Calculated properties

Ba4NdMn3O12 (space group R-3m) by r2SCAN+U => states at the Fermi level per eV per atom of its element (Ba 5d) 0.062, states at the Fermi level per eV per atom of its element (Nd 5d) 0.074, states at the Fermi level per eV per atom of its element (Mn 3d) 0.72, states at the Fermi level per eV per atom of its element (O 2p) 0.75
TiTaMnRh (space group P4mm) by r2SCAN => interband ε2 (0.5 eV) 62, interband ε2 (0.75 eV) 38, interband ε2 (1 eV) 35, interband ε2 (1.25 eV) 27, interband ε2 (1.5 eV) 27, interband ε2 (2 eV) 22
Cs2Bi2NpS6 (space group C2/m) by HSE06 => theoretical least direct gap 2.34 eV
C10H4Cl8N2Zn (space group P42nm) by r2SCAN + spin-orbit coupling => valence spin splitting 0.00 meV, conduction spin splitting 0.00 meV
Ta6NbW (space group Cmmm) by r2SCAN => nearest neighbours (Ta–W) 2.83 Å, nearest neighbours (Ta–Ta) 2.84 Å, nearest neighbours (Ta–Nb) 2.85 Å
Pd5CdAl4 (space group P4/mmm) by r2SCAN => nearest neighbours (Pd–Al) 2.58 Å, nearest neighbours (Pd–Cd) 2.90 Å
C10H9BrCuNS (space group P-1) by r2SCAN+rVV10 => mean Bader charge (N) -1.31 e, mean Bader charge (H) 0.06 e, mean Bader charge (Cu) 0.52 e, mean Bader charge (C) 0.05 e, mean Bader charge (S) 0.27 e, mean Bader charge (Br) -0.60 e
FrHgF5 (space group Imma) by r2SCAN => energy of formation -1.65 eV/atom
C10H14N2O2S (space group P-1) by r2SCAN+rVV10 => energy of formation -0.16 eV/atom
Mg2Zr2NiPtZn2 (space group P-4m2) by r2SCAN => absorption of a small sphere in water (400 to 700 nm) 15 μm²/μm³, absorption of a small sphere in water (700 to 1350 nm) 5.5 μm²/μm³
TaZnGa2 (space group I-4m2) by r2SCAN => mean Bader charge (Ta) 0.78 e, mean Bader charge (Zn) -0.12 e, mean Bader charge (Ga) -0.33 e
Sc2RuAg2 (space group I4/mmm) by r2SCAN => reflectance (450 nm) 47 %, reflectance (550 nm) 46 %, reflectance (633 nm) 51 %, reflectance (650 nm) 53 %